Task: estimate the HISS result for N on O's site with added H near the interface of amorphous SiO2 on amorphous InGaZnO4 (6.5 Å into the amorphous InGaZnO4 from interface 1) (remark: one site in one model; the glass itself may hold the carrier; the passivant doesn't stay bonded at the defect; includes a wider rearrangement of the stack; an unsure charge correction; the same calculation in HSE06 missed its lab check).
Answer: (+5/0) charge transition level above the VBM of amorphous InGaZnO4 2.77 eV

Q: What does HSE give for a Ga vacancy with extra H near the interface of a-HfO2 deposited on a-InGaZnO4 (1.0 Å into the a-InGaZnO4 from interface 1) (remark: one site in one model; a metastable level; includes a wider rearrangement of the stack; an unsure charge correction; a broken-symmetry spin state; this method missed its lab check)?
A: The (+4/+3) charge transition level above the VBM of amorphous InGaZnO4 is 1.35 eV.

Task: estimate the r²SCAN result for 2 H added to a Ga vacancy near the interface of a-Al2O3 deposited on a-InGaZnO4 (2.2 Å into the a-InGaZnO4 from interface 1) (remark: one site in one model; one charge is only metastable; the glass itself may hold the carrier; includes a wider rearrangement of the stack; the same calculation in HSE06 missed its lab check).
Answer: (+2/+1) charge transition level above the VBM of amorphous InGaZnO4 -0.32 eV